Simulation summary

With MACE-MPA-0 (machine-learned potential), we obtain for GaAlBAs3 (Imm2) a lowest Γ-point phonon frequency excluding acoustic modes (imaginary reported as negative) of 75.26 cm^-1.
Calculations on YFeGe2 (R-3m) with MACE-MPA-0 (machine-learned potential) (remark: not the ground state) yield a lowest Γ-point phonon frequency excluding acoustic modes (imaginary reported as negative) of 116.6 cm^-1.
Calculations on Fe5Ni (C2/m) with EAM (force field) (remark: not the ground state) yield a lowest Γ-point phonon frequency excluding acoustic modes (imaginary reported as negative) of 17.11 cm^-1.
With PBEsol, we obtain for Ta4PtNi (P4/mcc) a lowest Γ-point phonon frequency excluding acoustic modes (imaginary reported as negative) of 83.50 cm^-1.
Calculations on RhCoCu2Al6 (P3m1) with PET-OMat-S (machine-learned potential) yield a lowest Γ-point phonon frequency excluding acoustic modes (imaginary reported as negative) of 85.96 cm^-1.
Calculations on ordered InTe0.5S0.5 (R3m) with rVV10 yield a lowest Γ-point phonon frequency excluding acoustic modes (imaginary reported as negative) of 37.18 cm^-1.
With PBEsol, we obtain for MgCd2SSe2 (P3m1) a lowest Γ-point phonon frequency excluding acoustic modes (imaginary reported as negative) of 54.95 cm^-1.
With PBEsol, we obtain for ZrBi (P4/nmm) a lowest Γ-point phonon frequency excluding acoustic modes (imaginary reported as negative) of 65.21 cm^-1.